With r2SCAN molecular dynamics, we obtain for one impact of a neutral 12 eV H atom on pristine Si(100) in the p(2×2) asymmetric-dimer structure (normal incidence, impact parameters 1.79 Å to top-layer Si and 0.84 Å to Si at depth 1.4 Å, slab at 0 K, depth measured from the topmost host atom, positive inward) (remark: the slab is thin for this impact; one trajectory, not a mean) a depth of the projectile (at 0.2 fs) of -2.51 Å, a depth of the projectile (at 1.5 fs) of -1.88 Å, a depth of the projectile (at 2.8 fs) of -1.25 Å, a depth of the projectile (at 4 fs) of -0.62 Å, a depth of the projectile (at 5.3 fs) of 0.01 Å and a depth of the projectile (at 6.6 fs) of 0.63 Å.
With r2SCAN molecular dynamics, we obtain for one impact of a neutral 25 eV Ar atom on uncovered amorphous Al2O3 surface (normal incidence, impact parameters 0.83 Å to O (1.5 Å deep) and 1.21 Å to Al (1.9 Å deep), slab at 0 K, depth measured from the topmost host atom, positive inward) (remark: one trajectory, not a mean; a learned potential made the glass) a depth of the projectile (at 48.3 fs) of 1.23 Å, a depth of the projectile (at 86.6 fs) of 1.16 Å, a depth of the projectile (at 136.4 fs) of 0.06 Å, a depth of the projectile (at 154.8 fs) of -0.53 Å, a depth of the projectile (at 173.2 fs) of -1.18 Å and a depth of the projectile (at 206.9 fs) of -2.41 Å.
Calculations on one impact of a neutral 50 eV Ar atom on bare TiN(100) (incident at 75° from the normal, on a line that passes 1.63 Å from N at the top and 1.45 Å from Ti 0.2 Å below the top, slab at 0 K, depths below the host's highest atom, negative above it) with r2SCAN molecular dynamics (remark: one trajectory, not a mean) yield a depth of the projectile (at 152 fs) of -4.15 Å.
Calculations on one impact of a neutral 50 eV Ar atom on bare (111) face of Cu (incident axis tilted 55° from the surface normal, two top-layer Cu atoms 1.03 and 1.82 Å off axis, slab T = 0 K, depth from the top host atom (+ below, − above)) with r2SCAN molecular dynamics (remark: one trajectory, not a mean) yield a depth of the projectile (at 100.5 fs) of -4.32 Å.